First-principles data

r2SCAN+rVV10 run on bcc V(100)/tetragonal MgSiAs2(001) junction (remark: this method failed a lab check: work of separation) finished: separation work = 3.18 J/m²
r2SCAN+rVV10 run on bcc Li(110)/hexagonal SrAg5(10-10) junction, lattice match 4 finished: separation work = 1.60 J/m², minimum distance across the interface d_min = 2.43 Å, contact potential difference Φ(film) − Φ(substrate) = -0.934 eV
r2SCAN+rVV10 run on hexagonal MoS2(0001)/trigonal CaZn2P2(0001) junction finished: separation work = 0.408 J/m², minimum distance across the interface d_min = 2.88 Å, interface dipole Δ = -0.00552 eV
r2SCAN+rVV10 run on Pm-3m SrTiO3(100) on P4/nmm LaCuOS(102) finished: separation work = 1.49 J/m², minimum distance across the interface d_min = 1.94 Å, interface dipole Δ = 0.623 eV
r2SCAN+rVV10 run on monoclinic In2Ge2O7(110)/trigonal Se(10-10) junction, lattice match 2 finished: separation work = 0.337 J/m², minimum distance across the interface d_min = 2.65 Å, interface dipole Δ = 0.835 eV
r2SCAN+rVV10 run on β-BeO2H2(001)/cubic NaCl(100) junction finished: separation work = 0.249 J/m², minimum distance across the interface d_min = 2.04 Å, interface dipole Δ = 0.0228 eV
r2SCAN+rVV10 run on antiperovskite Ti3InN(110)/cubic Bi4Si3O12(110) junction (remark: this method failed a lab check: work of separation) finished: separation work = 3.62 J/m²
r2SCAN+rVV10 run on fcc Pt(111)/cubic TmMg(100) junction, lattice match 2 finished: separation work = 5.03 J/m², minimum distance across the interface d_min = 2.57 Å, contact potential difference Φ(film) − Φ(substrate) = 2.74 eV
r2SCAN+rVV10 run on P-3m1 TiS2(0001) on P212121 BaSiO3(001) finished: separation work = 0.333 J/m², minimum distance across the interface d_min = 2.90 Å, interface dipole Δ = 0.802 eV
r2SCAN+rVV10 run on Pm-3m SrTl(110) on I-42d CdSiAs2(110) (remark: this method failed a lab check: work of separation) finished: separation work = 1.30 J/m²
r2SCAN+rVV10 run on orthorhombic AgCu2PS4(110)/rhombohedral RbTbS2(10-11) junction finished: separation work = 0.382 J/m², minimum distance across the interface d_min = 2.28 Å, interface dipole Δ = 1.21 eV
r2SCAN+rVV10 run on fcc Al(110)/monoclinic Pd7Se2(001) junction finished: separation work = 3.95 J/m², minimum distance across the interface d_min = 2.35 Å, contact potential difference Φ(film) − Φ(substrate) = -0.775 eV
r2SCAN+rVV10 run on orthorhombic NbB(010)/hexagonal Mg(0001) junction finished: separation work = 2.72 J/m², minimum distance across the interface d_min = 2.80 Å, contact potential difference Φ(film) − Φ(substrate) = 0.251 eV
r2SCAN+rVV10 run on rhombohedral RbTmS2(0001)/hexagonal CdS(10-10) junction finished: separation work = 0.305 J/m², minimum distance across the interface d_min = 3.54 Å, interface dipole Δ = -2.43 eV
r2SCAN+rVV10 run on cubic Pd13Te3(110)/CsCl-type NdCd(110) junction, lattice match 2 finished: separation work = 3.48 J/m², minimum distance across the interface d_min = 2.58 Å, contact potential difference Φ(film) − Φ(substrate) = 1.41 eV
r2SCAN+rVV10 run on F-43m ZnS(110) on I-42d AgGaS2(101) finished: separation work = 0.714 J/m², minimum distance across the interface d_min = 2.33 Å, interface dipole Δ = 0.101 eV